rhombohedral InGa3P3Bi in R3m, #160 | GFN1-xTB (tight binding) | volume: 26.7 Å³/atom
TiVAs in P4/nmm | PBEsol | volume: 15.4 Å³/atom
tetragonal Mg2SnGeP4 in I-4, #82 | r²SCAN | volume: 23.5 Å³/atom
Mg3HfZr2Ni6 in Immm | HSE06 | volume: 14.9 Å³/atom
tetragonal Cs2MgBr4 in I4/mmm, #139 | vdW-DF-C09 | volume: 35.6 Å³/atom
hexagonal CaPdP in P6_3/mmc, #194 | MS-B86bl | volume: 20.4 Å³/atom
orthorhombic Sr2MnO3 in Immm, #71, +0.5% [010] uniaxial strain | SevenNet-0 (machine-learned potential) | volume: 15.7 Å³/atom
triclinic In2SnS5 in P1, #1 | r²SCAN | volume: 29.9 Å³/atom